At the DFT (PBE) level, Ba2AsNbO6 (No. 123) (in the Ba2SbNbO6 lattice) shows a mean distance to the closest neighbouring atom of 2.236 Å and an average As-site bond length (6 nearest neighbors) of 2.193 Å.